[DFT (PBEsol)] Pd5GaAs (space group P4/mmm, tetragonal), +1% uniaxial strain along [110]: lattice constant a = 3.949 Å, lattice constant c = 6.806 Å, density = 10.59 g/cm³, mean distance to the nearest neighbour = 2.556 Å, shortest distance from Ga to its first shell of neighbours = 2.738 Å, longest distance from Ga to its first shell of neighbours = 2.808 Å; vs lab value: unstrained Pd5GaAs (tetragonal, P4/mmm): a = 3.949, c = 6.876 Å
[DFT (PBE)] Sc3Ta3Bi2 (space group Amm2, orthorhombic), at 2 GPa: lattice constant a = 5.011 Å, lattice constant b = 6.188 Å, lattice constant c = 10.79 Å, density = 10.88 g/cm³, mean distance to the nearest neighbour = 2.940 Å
[DFT (PBE)] TiMo2CrB4 (space group Amm2, orthorhombic), -1% biaxial strain in the (100) plane: lattice constant a = 6.112 Å, lattice constant b = 3.087 Å, lattice constant c = 8.249 Å, density = 7.148 g/cm³, mean distance to the nearest neighbour = 2.045 Å, shortest distance from Mo to its first shell of neighbours = 2.277 Å
[DFT (PBE)] Ho2Mn9B4C2 (space group P6/mmm, hexagonal): lattice constant a = 5.232 Å, lattice constant c = 8.450 Å
[DFT (PBEsol)] In2GaSe3, isolated sheet, +1% uniaxial strain along a shortest lattice vector: lattice constant a = 3.948 Å, lattice constant b = 20.30 Å, mean distance to the nearest neighbour = 2.554 Å, height between the outermost atoms = 5.504 Å, shortest distance from Ga to its first shell of neighbours = 2.457 Å, longest distance from Ga to its first shell of neighbours = 2.500 Å
[DFT (PBEsol)] TiNbSiGe (space group Pmmm, orthorhombic): lattice constant a = 3.578 Å, lattice constant b = 4.592 Å, lattice constant c = 7.535 Å, density = 6.480 g/cm³, mean distance to the nearest neighbour = 2.579 Å, shortest distance from Ge to its first shell of neighbours = 2.555 Å
[DFT (PBEsol)] K4InTaCl12 (space group R-3m, rhombohedral): lattice constant a = 7.044 Å, lattice constant c = 35.18 Å, density = 2.892 g/cm³, mean distance to the nearest neighbour = 2.589 Å
[DFT (PBE)] Fe2Co2N (space group P4/mmm, tetragonal), at 2.5 GPa: lattice constant a = 3.762 Å, lattice constant c = 3.681 Å, density = 7.763 g/cm³, mean distance to the nearest neighbour = 2.015 Å, shortest distance from N to its first shell of neighbours = 1.840 Å, longest distance from N to its first shell of neighbours = 1.881 Å
[DFT (PBEsol)] Pt3NiGe2Si2 (space group Pm, monoclinic): lattice constant a = 5.580 Å, lattice constant b = 3.558 Å, lattice constant c = 5.957 Å, density = 11.87 g/cm³, mean distance to the nearest neighbour = 2.411 Å, β of the conventional cell = 90.39 °
[PBE+U] Sr3GaVO7 (space group I4mm): lattice constant a = 3.865 Å, lattice constant c = 21.18 Å
[DFT (PBEsol)] Hf3Zr3Al6C10 (space group P-3m1): lattice constant a = 3.324 Å, lattice constant c = 27.39 Å, density = 6.914 g/cm³, mean distance to the nearest neighbour = 2.131 Å
[DFT (PBEsol)] Co4GeSi3 (space group P21, monoclinic), +1.5% uniaxial strain along [001]: lattice constant a = 6.249 Å, lattice constant b = 4.422 Å, lattice constant c = 6.395 Å, density = 7.379 g/cm³, mean distance to the nearest neighbour = 2.313 Å, shortest distance from Ge to its first shell of neighbours = 2.355 Å
[DFT (PBEsol)] GeSi2 (space group P-3m1, trigonal), +1% biaxial strain in the (0001) plane: lattice constant a = 3.934 Å, lattice constant c = 9.484 Å, density = 3.365 g/cm³, mean distance to the nearest neighbour = 2.369 Å, shortest distance from Si to its first shell of neighbours = 2.351 Å, longest distance from Si to its first shell of neighbours = 2.404 Å
[rev-vdW-DF2] Si7C6Ge (space group R3m), at 6 GPa: lattice constant a = 3.036 Å, lattice constant c = 60.18 Å, density = 3.540 g/cm³, mean distance to the nearest neighbour = 1.909 Å, shortest distance from Si to its first shell of neighbours = 1.861 Å, longest distance from Si to its first shell of neighbours = 1.895 Å
[DFT (PBE)] HfCo2PdSi4 (space group Pm, monoclinic), -1.5% biaxial strain in the (010) plane: lattice constant a = 5.910 Å, lattice constant b = 3.057 Å, lattice constant c = 6.324 Å, density = 7.703 g/cm³, mean distance to the nearest neighbour = 2.376 Å, shortest distance from Si to its first shell of neighbours = 2.274 Å
[PBE+D3(BJ)] AlBN2 (space group P-3m1, trigonal): lattice constant a = 2.868 Å, density = 2.233 g/cm³, mean distance to the nearest neighbour = 1.656 Å